Computed values

When the sublimation Zn2(C7H16NO)2(Et)2(s) → Zn2(C7H16NO)2(Et)2(g) (C7H16NO has SMILES CN(C)CCC(C)(C)[O-]) (molecular solid, space group: P21/c, formula units per primitive cell: 2) is calculated with rev-vdW-DF2 (remark: this method missed its lab check on differences between like compounds), the ΔZPE of sublimation is -3.2 kJ/mol.

When the reaction HCl(g) → HCl(surface, split or whole) on rearranged form of amorphous SiO2 with OH, after adsorbing 0.7 HCl per nm² (1.45 nm² cell) is calculated with RPBE//r²SCAN+rVV10 (remark: not checked against measurements; one patch of a glass that a learned potential made), the average reaction energy from zero to this coverage is -0.20 eV.

When GaMe3 adsorbed on bare Ir(111) (molecular adsorption, coverage 0.98 nm⁻²) is calculated with r²SCAN+rVV10 (remark: at best metastable, as a reacted form is lower in r2SCAN+rVV10), the min. d(H–Ir), adsorbate H to surface Ir is 1.97 angstrom, the largest-magnitude change in Ga-C bond length on adsorption (signed) is 0.043 angstrom and the largest-magnitude change in C-H bond length on adsorption (signed) is 0.039 angstrom.

When As in place of one Co atom 1.9 Å below the Co/Si-terminated CoSi2(110) surface is calculated with RPBE on rescaled rev-vdW-DF2 geometries (remark: the same calculation in rev-vdW-DF2 missed its lab check on pure metals; metastable, as a structure with a displaced host atom lies lower), the E<sub>sub</sub> (As from AsH<sub>3</sub>(g) − 3/2 H<sub>2</sub>(g), Co to FM bulk Co) is 1.87 eV and the E<sub>seg</sub> (vs. equivalent site 3.8 Å deep, negative when this site is preferred) is -0.10 eV.

We ran RPBE//rev-vdW-DF2 on the reaction of Al(N(CH<sub>3</sub>)<sub>2</sub>)3* with CuI* to form Al(N(CH<sub>3</sub>)<sub>2</sub>)3I* and Cu* on aluminum-terminated θ-CuAl<sub>2</sub>(001) (remark: the saddle is only one stage's, and another may be higher; DFT didn't follow the whole path) and found that its E<sub>a</sub> relative to separately adsorbed reactants is 1.43 eV.

When an isolated pair of neutral Zn and Re atoms (lowest electronic state found) is calculated with scalar-relativistic r²SCAN, the highest occupied molecular orbital energy at a separation of 2.4 Å is -3.66 eV and the highest occupied molecular orbital energy at a separation of 2.6 Å is -4.20 eV.

When the reaction Mn(PMe3)* + PMe3(g) → Mn(PMe3)2* at a top Mn atom (originally bonded to 5 Cl) on (10-14) facet of MnCl<sub>2</sub> (1.58 nm² surface cell) is calculated with HSE06-D3(BJ)//r²SCAN+rVV10 (remark: not checked against measurements; a state may be metastable), the ΔE of ligand uptake is -0.70 eV.

We ran ωB97M-V//ωB97X-D3(BJ) on Br⁻ production by DEA to gas-phase SiHFClBr with SiHFCl as the neutral fragment (remark: not checked against measurements) and found that its thermochemical onset at 0 K is 0.86 eV.

When polar orthorhombic (Pca21) HfO<sub>2</sub> with Fe on 6.25% of the cation sites and compensating vacancies on 1.56% of the O sites (fully relaxed at zero stress, one Hf<sub>30</sub>Fe<sub>2</sub>O<sub>63</sub> special quasirandom structure, uniform switching path that exchanges the polar and spacer layers) is calculated with DFT-LDA (remark: not checked against measurements), the energy difference between the reversed and initial states at fixed dopant positions is 13.4 meV per formula unit and the P<sub>s</sub> along c (ΔP/2) is 52.8 μC/cm².

When the TS of the silylation BBr<sub>3</sub>(g) + SiH<sub>4</sub>(g) → BBr<sub>2</sub>SiH<sub>3</sub>(g) + HBr(g) (on the S = 0 spin surface) is calculated with ωB97X-D3(BJ), the B-Br distance (breaking bond) is 2.39 angstrom, the Mayer bond order of the scissile boron–bromine bond is 0.58, the H-Si distance (breaking bond) is 1.97 angstrom, the Mayer bond order of the scissile hydrogen–silicon bond is 0.18, the B-Si distance (forming bond) is 2.10 angstrom and the Mayer bond index for the forming B-Si bond is 0.77.

When CN on Mo(111) (surface cell area 1.2 nm²) is calculated with optB88-vdW//rev-vdW-DF2, the integral formation energy per adsorbate at 0.8 nm⁻² coverage, vs. CH<sub>4</sub>(g), NH<sub>3</sub>(g) and H<sub>2</sub>(g) is 0.65 eV, the integral formation energy per adsorbate at 3.3 nm⁻² coverage, vs. CH<sub>4</sub>(g), NH<sub>3</sub>(g) and H<sub>2</sub>(g) is 0.51 eV, the integral formation energy per adsorbate at 5.8 nm⁻² coverage, vs. CH<sub>4</sub>(g), NH<sub>3</sub>(g) and H<sub>2</sub>(g) is 0.74 eV, the integral formation energy per adsorbate at 7.5 nm⁻² coverage, vs. CH<sub>4</sub>(g), NH<sub>3</sub>(g) and H<sub>2</sub>(g) is 0.84 eV and the integral formation energy per adsorbate at 9.2 nm⁻² coverage, vs. CH<sub>4</sub>(g), NH<sub>3</sub>(g) and H<sub>2</sub>(g) is 1.14 eV.

When an O atom (bonded to 1 Ga and 2 Zn; 3.08 Å from the defect) at an O vacancy holding one H (charge -1; as H on metal; the missing O was bonded to 3 In; nearest metals In at 1.9 Å, In at 1.9 Å, In at 2.0 Å, Zn at 2.9 Å and Ga at 3.5 Å) in a-InGaZnO<sub>4</sub> (cooling rate 3 K/ps) is calculated with HSE06 on r²SCAN geometries (remark: such values missed their lab check; a learned potential made the glass; metals trap two of the electrons, and in HSE06 such forms are almost never as stable as charge +1; includes a lasting rearrangement of the glass), the ¹⁷O quadrupolar coupling constant C_Q is 5.23 MHz.